Simulation summary

| compound | space group | functional | volume after relaxation with a machine-learning interatomic potential instead of DFT [Å³ per atom] | E_f (MLIP energy and geometry, not DFT-relaxed) [eV atom⁻¹] | energy relative to competing phases from a machine-learning potential, on a geometry optimized with the potential but not with DFT [meV atom⁻¹] |
|---|---|---|---|---|---|
| NdNi4In | P63mc | a learned potential, on a structure that the potential relaxed and DFT didn't | 14.82 | -0.340 | 32 |
| Sr2CaNi8Pd | R-3m | a learned potential, on a structure that the potential relaxed and DFT didn't | 15.62 | -0.112 | 43 |